An In atom (bonded to 6 O; 3.83 Å from the defect) (the higher in shift of 2 such) at an O vacancy holding one H (charge +1; as H on metal; the missing O was bonded to 2 In and 1 Zn; nearest metals In at 2.0 Å, In at 2.1 Å, Zn at 2.2 Å, Zn at 3.1 Å and Ga at 3.2 Å) in amorphous InGaZnO4 of low density (5.24 g/cm³) was studied in r²SCAN (remark: not checked against measurements; a learned potential made the glass; without the cell's charged background, about 0.2 eV higher per unit of positive charge; with the core hole its sign may differ), where its In 1s binding energy shift without final-state effects, relative to the In average in the defect-free film equals 0.15 eV and its In 1s BE shift (initial state only, same atom, defective minus pristine) equals 0.29 eV.